* splitting of adsorbed C2H6 into adsorbed C2H5 and one hydrogen adatom on the silicon-terminated (210) face of TiSi (axis lengths b < c < a): RPBE//rev-vdW-DF2 (remark: not checked against measurements) reaction energy (each species adsorbed separately) 0.73 eV
* the reaction Ta(NH)Br3* → Ta(NH)Br2* + Br* on N-terminated ε-TaN(10-11): RPBE//rev-vdW-DF2 (remark: this method puts whole depositions too far uphill) reaction energy (each species adsorbed separately) -1.34 eV